DFT results

r2SCAN meta-GGA gives orthorhombic TiTe3Se (Ama2) (lattice parameters set to HfTe3Se values) a ⟨d_NN⟩ of 2.809 Å and an average distance from the Ti site to its 8 nearest neighbors of 2.866 Å.

DFT (PBEsol) gives a 2D form of PtO2 a ⟨d_NN⟩ of 2.024 Å, a thickness between the outermost atoms of 1.860 Å, a cell parameter a of 3.113 Å and an average distance from the Pt site to its 6 nearest neighbors of 2.024 Å.

r2SCAN meta-GGA gives hexagonal CuCo3LuC (P6/mmm) (lattice parameters set to LaCo3CuC values) a ⟨d_NN⟩ of 2.204 Å and a mean first-shell distance ⟨R⟩ for the Lu site of 3.043 Å.

r2SCAN+D3(BJ) predicts that C21H12OSe2 (P2/c) has a ⟨d_NN⟩ of 1.201 Å and an average distance from the Se site to its 2 nearest neighbors of 1.868 Å.

HSE06 hybrid DFT predicts that delafossite CuInO2 (R-3m) (+3% shear strain between [1-100] and [11-20]) has a ⟨d_NN⟩ of 1.920 Å, a min. Cu–1NN distance of 1.838 Å and a distance from Cu to its farthest first-shell neighbor of 1.838 Å.

HSE06 hybrid DFT gives trigonal ZnAg3KC6N6 (P312) (lattice parameters set to KAg3CdC6N6 values) a ⟨d_NN⟩ of 1.508 Å and an average distance from the Zn site to its 6 nearest neighbors of 2.249 Å.

r2SCAN meta-GGA gives MoZrNbN2 (R3m) (on the lattice of HfZrNbN2) a ⟨d_NN⟩ of 2.221 Å and an average distance from the Mo site to its 3 nearest neighbors of 2.161 Å.

r2SCAN meta-GGA predicts that monoclinic Ga2Ni4La3 (C2/m) (under biaxial strain of +1.6% in the (100) plane, other dimensions fixed) has a ⟨d_NN⟩ of 2.624 Å, a min. Ni–1NN distance of 2.451 Å and a distance from Ni to its farthest first-shell neighbor of 3.250 Å.

r2SCAN meta-GGA gives tetragonal Ru2LaSrGe2 (P4mm) (+2.25% [100]/[001] shear strain) a ⟨d_NN⟩ of 2.697 Å, a min. Ru–1NN distance of 2.494 Å and a distance from Ru to its farthest first-shell neighbor of 2.516 Å.

DFT (PBEsol) predicts that Mn3Al (P63/mmc) (on the lattice of Mn3Ga) has a ⟨d_NN⟩ of 2.441 Å and an average distance from the Al site to its 12 nearest neighbors of 2.544 Å.

DFT (PBEsol) predicts that tetragonal IrNdAs (I41md) (lattice parameters set to NdIrP values) has a ⟨d_NN⟩ of 2.577 Å and an average distance from the As site to its 3 nearest neighbors of 2.340 Å.

r2SCAN meta-GGA predicts that hexagonal Pt2Si (P-62m) (+4.5% [1-100]/[0001] shear strain) has a ⟨d_NN⟩ of 2.413 Å, a min. Pt–1NN distance of 2.365 Å and a distance from Pt to its farthest first-shell neighbor of 2.924 Å.

r2SCAN meta-GGA gives Sr2Cd2As3 (C2/m) (on the lattice of Sr2Zn2As3) a ⟨d_NN⟩ of 2.728 Å and an average distance from the Cd site to its 4 nearest neighbors of 2.690 Å.

DFT (PBEsol) predicts that Nb8Co4SnSb3 (Cm) (on the lattice of Hf8Co4SnSb3) has a ⟨d_NN⟩ of 2.559 Å and a mean first-shell distance ⟨R⟩ for the Nb site of 2.572 Å.

r2SCAN meta-GGA predicts that tetragonal Nb2TaSi2 (P4/mbm) (under biaxial strain of +1.6% in the (110) plane, other dimensions fixed) has a ⟨d_NN⟩ of 2.555 Å, a min. Si–1NN distance of 2.431 Å and a distance from Si to its farthest first-shell neighbor of 2.719 Å.

r2SCAN meta-GGA predicts that cubic Ti3Te (Pm-3n) (uniaxial ε_[001] = +2%, ε_⊥ = 0) has a ⟨d_NN⟩ of 2.670 Å, a min. Te–1NN distance of 2.901 Å and a distance from Te to its farthest first-shell neighbor of 2.938 Å.

r2SCAN meta-GGA predicts that Cd2As3I (C2/c) (+2% biaxial strain in the (010) plane, other dimensions held) has a ⟨d_NN⟩ of 2.631 Å, a min. Cd–1NN distance of 2.707 Å and a distance from Cd to its farthest first-shell neighbor of 3.030 Å.

r2SCAN meta-GGA predicts that SrIr3Ga2 (P6/mmm) (+3.38% shear strain between [1-100] and [11-20]) has a ⟨d_NN⟩ of 2.642 Å, a min. Ga–1NN distance of 2.526 Å and a distance from Ga to its farthest first-shell neighbor of 2.549 Å.

r2SCAN meta-GGA predicts that rhombohedral Al2Ga2BP5 (R3m) (lattice parameters set to Ga2Al2BAs5 values) has a ⟨d_NN⟩ of 2.323 Å and a mean first-shell distance ⟨R⟩ for the P site of 2.389 Å.

r2SCAN meta-GGA gives cubic TaK2Br6 (Fm-3m) (lattice parameters set to K2TaCl6 values) a ⟨d_NN⟩ of 2.732 Å and a mean first-shell distance ⟨R⟩ for the Br site of 2.515 Å.

HSE06 hybrid DFT gives monoclinic Pb3CaGe2O8 (C2) (uniaxial ε_[010] = +1%, ε_⊥ = 0) a ⟨d_NN⟩ of 1.934 Å, a min. Ca–1NN distance of 2.372 Å and a distance from Ca to its farthest first-shell neighbor of 2.527 Å.

HSE06 hybrid DFT predicts that tetragonal NbK2FrO4 (I-42m) (+4.5% [110]/[001] shear strain) has a ⟨d_NN⟩ of 2.212 Å, a min. Nb–1NN distance of 1.843 Å and a distance from Nb to its farthest first-shell neighbor of 1.852 Å.

r2SCAN meta-GGA predicts that tetragonal CdAu3 (I4/mmm) (lattice parameters set to Au3In values) has a ⟨d_NN⟩ of 2.953 Å and an average distance from the Cd site to its 12 nearest neighbors of 2.963 Å.

r2SCAN meta-GGA predicts that Mg3Pb3Se5Te (P3m1) (on the lattice of Mg3Cd3Se5Te) has a ⟨d_NN⟩ of 2.624 Å and an average distance from the Pb site to its 4 nearest neighbors of 2.869 Å.